DFT results

Calculations on FeCoRhSbAs4 [P63mc, #186] with r2SCAN+rVV10 yield an average volume per atom of 18.2 Å^3/atom.
Calculations on BiMo2O6 [C2/c] with r2SCAN+rVV10 yield a formation enthalpy of -1.96 eV/atom.
With r2SCAN, we obtain for BaB2C4 [Cmcm, #63] a formation enthalpy of -0.29 eV/atom.
With HSE06, we obtain for Cs2HgTe [Fm-3m] a calculated minimum direct band gap of 2.69 eV.
With r2SCAN, we obtain for Fe3Ga5O12 [P-3m1, #164] a shear modulus G of 75 GPa and an elastic modulus (E) of 201 GPa.
With r2SCAN, we obtain for CoZn [P4/mmm, #123] (remark: the magnetic order is undecided) a magnetic moment of 0.69 μ_B/atom.
With r2SCAN+U, we obtain for a (2 0 -1) slab of Cu2NiCl6 [C2/m, #12] a surface energy per unit area of 0.13 J m-2.
With r2SCAN, we obtain for BaCaTc2O6 [R3] an average volume per atom of 12.5 Å^3/atom.
With r2SCAN, we obtain for CaTaWC [P4/nmm, #129] an average volume per atom of 17.0 Å^3/atom.
Calculations on SrRu2Te5 [Pmn21, #31] with r2SCAN yield a magnetic moment of 0.00 μ_B/atom.
With r2SCAN+rVV10, we obtain for AgInZrTe4 [P4/nmm] an average volume per atom of 29.4 Å^3/atom.
Calculations on Y2Co2Se5 [Cm, #8] with r2SCAN+rVV10 yield a formation enthalpy of -1.31 eV/atom.
With r2SCAN, we obtain for CaGd2O4 [Fd-3m, #227] an energy gain ΔE of the spin-spiral (SS) state vs. the lowest collinear state of 0.0 meV per magnetic atom, a spin-spiral turn angle between the closest neighbors that turn, measured from collinear alignment of 0.00 deg and a magnitude of the spin-spiral wave vector q of 0 ° per nm.
Calculations on Cu2O3 (dicopper trioxide) [R-3c, #167] with r2SCAN+U yield a magnetic moment of 0.00 μ_B/atom.
With LDA, we obtain for HfNb3Mn4Ge4 [P-62m, #189] a ρ_calc of 9.58 g/cm^3, an energy above the convex hull of competing phases of 15 meV per atom and a DOS at EF of 0.54 per eV per atom.
With r2SCAN+U, we obtain for a (0 1 0) slab of CuNOF4 [Cc, #9] a surface energy per unit area of 0.49 J m-2.
Calculations on MgGeO2(OH)2 [P21, #4] with HSE06+D3 yield a calculated minimum direct band gap of 5.38 eV, a ρ_calc of 4.39 g/cm^3 and an energy above the convex hull of competing phases of 42 meV per atom.
Calculations on Cu3Cr2F17 [C2/m] with r2SCAN+rVV10 yield a bulk modulus B0 of 42 GPa.
With r2SCAN+rVV10, we obtain for In2SiSe5 [Pc] a calculated minimum direct band gap of 1.29 eV.
Calculations on NiAuTe [C2/m, #12] with r2SCAN yield a ρ_calc of 11.44 g/cm^3, an energy above the convex hull of competing phases of 43 meV per atom, an atomisation energy per atom of 3.54 eV/atom and a DOS at EF of 0.48 per eV per atom.
Calculations on Pb2TiReO6 [C2/m] with r2SCAN yield a magnetic moment of 0.00 μ_B/atom.
With r2SCAN, we obtain for OsV2O6 [P-421m, #113] (without spin polarization) a formation enthalpy of -2.08 eV/atom.
Calculations on CrC3O6 [R-3c, #167] with r2SCAN+U+rVV10 yield an average volume per atom of 13.2 Å^3/atom.
With r2SCAN, we obtain for a (1 2 0) slab of NaFeO2 (sodium ferrite) [Fdd2, #43] an ionization potential of 4.14 eV.
With r2SCAN, we obtain for SrGePN3 [Pna21, #33] a magnetic moment of 0.00 μ_B/atom.
Calculations on YCoSn [P4/nmm, #129] with r2SCAN yield a shear modulus G of 43 GPa and an elastic modulus (E) of 108 GPa.
Calculations on TiTaCr [P4122] with r2SCAN yield a ρ_calc of 9.88 g/cm^3, an energy above the convex hull of competing phases of 66 meV per atom, an atomisation energy per atom of 5.31 eV/atom and a DOS at EF of 0.71 per eV per atom.
With r2SCAN+rVV10, we obtain for MgAl2Se4 [Cmmm, #65] a shear modulus G of 26 GPa and an elastic modulus (E) of 69 GPa.
Calculations on Mg2Ta2O5 [R-3] with r2SCAN yield an average volume per atom of 11.2 Å^3/atom.
Calculations on a (1 1 1) slab of SrBr2 (strontium bromide) [Pbca, #61] with r2SCAN (remark: perhaps lowered by a distortion) yield a surface energy per unit area of 0.26 J m-2.
Calculations on Ba5CuC2O2 [C2/m, #12] with r2SCAN yield an average volume per atom of 26.6 Å^3/atom.
Calculations on K2NiN2H2 [C2/m] with HSE06 yield a calculated minimum direct band gap of 2.89 eV.